MgB2H8 (P-3m1, #164) | PBE+D3(BJ) | lowest Γ-point phonon frequency excluding acoustic modes (imaginary reported as negative): -324.0 cm^-1 | average electronic part of the relative permittivity: 2.702 | directionally averaged long-wavelength refractive index: 1.644 | n_e − n_o: -0.043
ordered KTa0.5Nb0.5O3 (P4/mmm, #123), -1% biaxial strain in the (001) plane | PBEsol | lowest Γ-point phonon frequency excluding acoustic modes (imaginary reported as negative): -154.1 cm^-1 | average electronic part of the relative permittivity: 5.972 | directionally averaged long-wavelength refractive index: 2.444 [expt.: KTa0.5Nb0.5O3 (alloy): refractive index = 2.275 (film, at 488 nm)]
Al-Cu compound AlCu (P-6m2, #187), +0.8% biaxial strain in the (0001) plane | EAM (force field) (remark: doubtful: it relaxed to a cell whose proportions differ from the given one's by over 8%) | lowest Γ-point phonon frequency excluding acoustic modes (imaginary reported as negative): 121.1 cm^-1
SnGe2SiO8 (Pmmm) | SevenNet-l3i5 (machine-learned potential) | lowest Γ-point phonon frequency excluding acoustic modes (imaginary reported as negative): 102.1 cm^-1